Computed values

Crystal, System, Theory, Remark, N_contacts/A for Nb(film)–Au(electrode) [per nm²], Length of the shortest contact between niobium in the film and gold in the electrode [Å], "avg. contact length, film Nb to electrode Au [Å]"
a shorted capacitor of tetragonal (P4mm) KNbO3 (001) between Au(001) electrodes, "16 cation planes thick, ending in NbO2 below and KO above, fcc Au strained to fit the film, abrupt single-domain model, polarized toward the top interface, at the interface that the polarization points away from", r2SCAN+rVV10, not checked against measurements, 6.3, 3.02, 3.02